transition-state theory on rev-vdW-DF2 run on single antimony adatom on the fluorine-terminated (111) surface of silicon (one fluorine atom per top-layer atom) (remark: the same calculation in r2SCAN+rVV10 missed its lab check on barriers; the adatom is metastable, as it's lower once it enters or rearranges the surface; an idealized termination; the prefactor is assumed, and may be tenfold off; only a scale, as the barrier is under 3 kT) finished: hopping rate per path in the easiest direction at 25 °C = 3.9e+12 s⁻¹, hopping rate per path in the easiest direction at 100 °C = 5.4e+12 s⁻¹, hopping rate per path in the easiest direction at 250 °C = 8.4e+12 s⁻¹, hopping rate per path in the easiest direction at 400 °C = 1.1e+13 s⁻¹
HSE06 run on wurtzite aluminum nitride, Li–Ga complex (Li_Al–Ga_Al), charge 0, spin 1, about Cs symmetry, nucleus: N with 3 Al at 1.83 to 1.86 Å and 1 Li at 1.90 Å, 3.4 Å from the atom with the most spin, mean of 2 alike finished: isotropic part of the nitrogen-14 hyperfine tensor = 2.68 MHz, ¹⁴N anisotropic hyperfine constant b (A∥ = a + 2b) = 1.82 MHz, CQ(¹⁴N) = -0.55 MHz, asymmetry of the EFG tensor = 0.53, Voronoi atomic spin population ρ = 0.080 electrons, s-orbital spin population in the atom's PAW sphere = 0.003 electrons
r2SCAN+rVV10 run on Se vacancy decorated with F near the amorphous HfO₂/monolayer WSe₂ interface, within 1L WSe₂, 1.6 Å away from interface no. 1 (remark: one site in one model; includes a wider rearrangement of the stack; its depth differs with its charge; the same calculation in HSE06 missed its lab check) finished: CTL (-1/-2) referenced to the VBM of single-layer WSe₂ = 1.07 eV
r2SCAN+rVV10 run on a single Cr adatom on Nb(110) (remark: this method missed its lab check on metal adatoms) finished: Ead, free-atom reference (negative for exothermic adsorption) = -2.867 eV
HSE06 run on 4H-silicon carbide (space group P6₃mc, No. 186), Be–Be complex (Be_Si–Be_Si), 4H polytype, charge -1, spin 1/2, on the hexagonal site of Si and the hexagonal site of Si, about C1 symmetry, nucleus: Si with 4 C at 1.84 to 1.93 Å, 1.87 Å from the atom with the most spin (remark: the isotropic part lacks core polarization) finished: ²⁹Si A-tensor principal component of least magnitude = 23.8 MHz, intermediate-magnitude principal value of the ²⁹Si hyperfine tensor = 25.8 MHz, ²⁹Si principal hyperfine coupling constant of largest magnitude = 27.7 MHz
transition-state theory on PBEsol with r2SCAN+rVV10's prefactor run on isolated Pt atom adsorbed on the bare (101̄0) facet of wurtzite ZnO (remark: the same calculation in r2SCAN+rVV10 missed its lab check on barriers; the adatom is metastable, as it's lower once it enters or rearranges the surface) finished: site-to-site jump frequency per path along the second-easiest direction at 25 °C = 6.9e-11 s⁻¹, site-to-site jump frequency per path along the second-easiest direction at 100 °C = 2.3e-06 s⁻¹, site-to-site jump frequency per path along the second-easiest direction at 250 °C = 0.34 s⁻¹, site-to-site jump frequency per path along the second-easiest direction at 400 °C = 250 s⁻¹
r2SCAN with semicore states run on In₂O₃ (amorphous), O atom (bonded to 4 In at 2.17 to 2.30 Å), defect-free, melt-quenched sample 5 (remark: such values missed their lab check; a learned potential made the glass) finished: oxygen-17 quadrupolar coupling C_Q = 1.97 MHz
r2SCAN with semicore states run on amorphous In-Ga mixed oxide with a molar In-to-Ga ratio of 2:1, O atom (bonded to 3 In and 1 Ga at 1.87 to 2.31 Å), defect-free, melt-quenched sample 3 (remark: such values missed their lab check; a learned potential made the glass; the sign means little, as η is near 1) finished: oxygen-17 quadrupolar coupling C_Q = 2.85 MHz
r2SCAN run on silicon (space group Fd-3m) with a substitutional beryllium concentration of 1.5×10²¹ atoms/cm³ (3.12 at.%), periodically doped with neutral impurities, r2SCAN cell parameters from before doping, excluding SOC (remark: not checked against measurements) finished: Fermi level penetration into the valence band (rigid bands of the pure host, same hole density) = 0.601 eV, electronic density of states at EF from the undoped band structure, held rigid with the same number of valence band holes = 8.7e+21 per eV per cm³
HISS + one-dimensional multiphonon theory with HSE06 coupling run on beta-silicon nitride (space group P6₃/m, No. 176), P–Ge complex (P_Si–Ge_Si), spin magnetic moments of 1 and 0 μB in charge states 0 and -1, respectively, metastable in charge state 0 (remark: one charge is never the lowest (negative U); it has rearranged away from the named sites; one vibration describes it poorly; from an extrapolated curve; other routes probably dominate; such values missed their lab check badly, and real capture can be far faster) finished: hole trapping cross-section at 300 K, direct multiphonon mechanism, trap charge -1 before capture = 3.6e-17 cm²
RPBE//rev-vdW-DF2 run on CH₃CH₂I adsorbed on the Ir(111) surface with 3.1 preadsorbed acetylacetonate ligands per nm², 1.61 nm² cell, acac: acetylacetonate (remark: the same calculation in rev-vdW-DF2 missed its lab check on clean surfaces; the layer has a lower arrangement that the search missed; the search may have missed a lower arrangement of the layer) finished: surface binding energy of the adsorbate, Eb (negative if bound) = 0.12 eV
HSE06 run on O-vacancy–H complex near the interface of HfO₂ on SiO₂ on Si(001) (model 2), a-SiO₂, 1.0 Å from interface 1 = upper Si(001) surface in contact with SiO₂ (remark: one site in one model) finished: net magnetic moment (spin only) in charge state +1 = 0.00 Bohr magnetons, d_min of the H atom (bond to Si, q = +1) = 1.544 Å, atomic charge of H in the intrinsic atomic orbital basis, charge state +1 = -0.22 e
r2SCAN on r2SCAN+rVV10 geometries run on GaAs(110) with one OH on each surface Ga atom and one H on each surface As atom, adsorbed product of the step O-H* + ZnEt2 → O-ZnEt* + C2H6, 0.74 nm⁻² coverage (remark: the surface is metastable, as it has a lower form; the product may have lower forms) finished: ΔE_vac relative to the adsorbate-free surface = 0.03 eV
harmonic transition-state theory on RPBE//rev-vdW-DF2 run on Br elimination from adsorbed SiBr₂Cl₂ to adsorbed SiBrCl₂ on Si-terminated ZrSi₂(021) (lattice axes c < a < b) (remark: DFT didn't follow the whole path; the reactant is unbound in this method, so this means little) finished: log10 of the forward rate coefficient in s⁻¹ at 200 °C = 6.8, log10 of the forward rate coefficient in s⁻¹ at 300 °C = 7.8, log10 of the forward rate coefficient in s⁻¹ at 400 °C = 8.5
PBEsol on r2SCAN geometries run on tungsten carbide (space group P6̄m2, No. 187), Sc diffusion via vacancies, substitutional on the W site, paired with V_W (remark: not checked against measurements; may not be converged with the cell's size) finished: Eb(solute–vacancy), with Eb > 0 for attraction = 0.67 eV
RPBE ΔSCF on r2SCAN+rVV10 geometries run on clean TiN(100) surface, O atom (in C3H7O; bonded to C, and to Ti of the surface) of the adsorbed product of the step Ti(OiPr)4 → Ti(OiPr)3* + OiPr*, 0.86 nm⁻² coverage (remark: its lab check passed, but had no case like this; not fully relaxed in its magnetic state; the product may have lower forms; the hole is probably overscreened in this small cell) finished: EB(O 1s) (EF = 0, calibrated to one experimental line) = 531.20 eV
TASK on r2SCAN+rVV10 geometries run on Pca2_1 Hf₀.₅Zr₀.₅O₂(001) ferroelectric capacitor with Si-terminated CoSi₂(001) electrodes under short-circuit boundary conditions, 8 cation planes thick, ordered alloy, fluorite-type CoSi2 strained to fit the film, abrupt single-domain model, polarization counted from cubic fluorite, with 1/2 O removed and 1/2 F added for each outermost cation at its top interface, at the top electrode (remark: the same calculation in r2SCAN+rVV10 missed its lab check; the electrode is strained by up to 5.1%; includes any change in the interface's bonding) finished: ΔφBn on switching P from pointing toward the electrode to pointing away from it = -0.77 eV
ωB97M-V//ωB97X-D3(BJ) run on gaseous WOCl3(thf), name: trichlorooxo(tetrahydrofuran)tungsten (remark: not checked against measurements) finished: adiabatic ionization energy = 7.61 eV
r2SCAN run on rhombohedral LaAlO3 (space group R-3c), Mg on Al's site next to N on O's site, charge +2, C1 symmetry, local vibrational mode: the highest of 2 found about its light atoms finished: fractional contribution of the defect's nitrogen atom to the kinetic energy of the mode = 0.41, kinetic energy fraction of the mode localized on an O atom near the defect = 0.17, fraction of the mode's kinetic energy on one Al atom 1.84 Å from the defect N atom = 0.16, fraction of the mode's kinetic energy on one O atom 1.50 Å from the defect N atom = 0.10, fraction of the mode's kinetic energy on one O atom 1.47 Å from the defect N atom = 0.10, inclination to the c axis of the motion of the nitrogen atom in the defect = 57 degrees
LC-ωPBE-D3(BJ)/SMD//B3LYP-D4 with no outer waters run on aqueous conversion of [Ba(C6H5O2)(H2O)8]⁺ (capped square antiprismatic, singlet, ligand bound by 1 phenolic O, protonated at phenolic O) to [Ba(C6H5O2)(H2O)7]⁺ (dodecahedral, singlet, ligand bound by 1 phenolic O, protonated at phenolic O), balanced by liquid water; ligand, in any protonation state: catecholate (remark: not checked against measurements) finished: ΔG⦵ at 25 °C = -16.2 kJ/mol
r2SCAN on HSE06 geometries run on zirconium orthosilicate (space group I4₁/amd, No. 141), P–Al complex (P_Si–Al_Si), charge +1, spin 1/2, about Cs symmetry, nucleus: Si with 4 O at 1.62 to 1.63 Å, 3.54 Å from the atom with the most spin, mean of 2 alike finished: Voronoi atomic spin population ρ = -0.001 electrons
PBE0-D3(BJ)/SMD//B3LYP-D4 run on the aqueous cleavage of the Si-O bond of SiF3-OSi(OH)3 (a cluster model of SiO2) by HF, 6 further explicit waters, etchant at 1 mol/L, associative path (remark: this method missed its lab check) finished: ΔG(separated reactants → reactant complex) at 25 °C = 12.5 kJ/mol, Gibbs energy of activation for TS1 measured from the separated reactants (Si-F formation and H transfer, 25 °C) = 26.2 kJ/mol, Gibbs free energy of the first intermediate (adduct) relative to the separated reactants at 25 °C = -16.1 kJ/mol, Gibbs free energy change ΔG on going from the separated reactants to the second TS (Si–O bond formation) at 25 °C = 10.6 kJ/mol, relative free energy at 25 °C of the adduct formed as the second intermediate, with the sum of the isolated reactants set to zero = -3.0 kJ/mol, relative Gibbs energy of the third transition state (hydrogen transfer, 25 °C, separated reactants = 0) = -1.1 kJ/mol
HISS run on N interstitial near the amorphous Al₂O₃/amorphous InGa₃Zn₂O₈ interface, 0.7 Å into the amorphous InGa3Zn2O8 from interface 2, bonded to 1 In + 2 O at charge +3, bonded to 1 Ga + 1 O + 2 Zn at charge -1 (remark: one site in one model; includes a wider rearrangement of the stack; not converged with the cell's size; the same calculation in HSE06 missed its lab check) finished: effective correlation energy U_eff at charge state +2 = 0.47 eV
RPBE ΔSCF on r2SCAN+rVV10 geometries run on Ru(0001) surface with a 1/4 ML p(2×2) oxygen adlayer in hcp hollow sites, surface Ru atom (bonded to O and 9 Ru, and to 2 C and Co of the adsorbate; 1.0 Å below the adsorbate-free surface's top heavy atom; one of 3 alike) beside intact adsorbed Co(CO)3(NO), 0.99 nm⁻² coverage (remark: its lab check passed, but had no case like this) finished: EB(Ru 3d5/2) (EF = 0, calibrated to one experimental line) = 280.22 eV, ΔEB(Ru 3d5/2) relative to the substrate line = 0.22 eV
r2SCAN run on beta-Ga2O3 (space group C2/m), Li on Ga's site next to S on O's site, charge +2, at a 6-fold site of Ga and a 4-fold site of O, C1 but nearly Cs symmetry, local vibrational mode: the highest of 2 (remark: its lab check passed, but had no case like this) finished: ω_harm = 892 cm-1, harmonic frequency with ³⁴S substituted for the defect's ³²S = 886 cm-1
r2SCAN+rVV10 run on amorphous SiO₂ surface with 4.1 OH groups per nm², band of the O-H stretch of weakly hydrogen-bonded OH bonded to Si (one mode per cell) at the reacting site before the step O-H* + O-HfI3* → (O)2HfI2* + HI (earlier: HfI4 binds at O-H and loses I as HI), cell area 1.5 nm² (remark: such values missed their lab check in r2SCAN+rVV10; one small patch, and a learned potential made the glass; rough for a hydrogen-bonded group) finished: Morse-estimated fundamental ν01 = 3440 cm-1
r2SCAN+rVV10 on rev-vdW-DF2 geometries run on pristine Ta(110), ordered monolayer of the phosphonic acid C11H25O4P (R-PO(OH)2 → RPO3H* + ½ H2, R = 11-hydroxyundecyl) (remark: this kind of calculation missed its lab check) finished: most stable coverage by energy per molecule (among 3.72, 4.35 and 5.21) = 3.72 molecules/nm²
ωB97M-V/SMD//B3LYP-D4 with 12 explicit outer waters run on [MoO₃(C₇H₄O₃)(H₂O)]²⁻(aq), octahedral, singlet, ligand bound by 1 carboxyl O and 1 phenolic O; ligand, in any protonation state: salicylate finished: intrinsic atomic orbital charge summed over the explicit outer waters = -0.38 e
rev-vdW-DF2 run on *AlCl₃ → *AlCl₂ + *Cl on NiAl(100) (Al-terminated) (remark: this method puts whole depositions too far uphill) finished: surface reaction energy ΔE, each adsorbate in its own cell = -0.01 eV
BEEF-vdW on rev-vdW-DF2 geometries run on pristine Cu(100), ordered monolayer of the amine C6H7N (R-NH2 → RNH2*, R = phenyl), molecular coverage 3.94 nm⁻², 2 per periodic cell (remark: not checked against measurements) finished: substrate work function before coating = 4.74 eV
TASK run on (V_O + 2H) defect near the interface of HfO₂ with the GaN(0001) substrate, 0.8 Å from the Ga-face GaN (0001) interface (interface 1) into the amorphous HfO₂ (remark: one site in one model; shallow levels aren't counted; the passivant doesn't stay bonded at the defect; includes a wider rearrangement of the stack) finished: q(EF = E_VBM), GaN = 4 e, stable charge q at the GaN conduction-band edge Fermi level position = 0.00 e
PBEsol at r2SCAN's lattice run on cubic BAs (space group F-43m), vacancy of B next to interstitial H, charge -2, nearly C3v symmetry, local vibrational mode: the only one, mainly a stretch of As-H (remark: the structure may be metastable in r2SCAN; may depend on the cell's size and k-points) finished: ω_harm = 1823 cm-1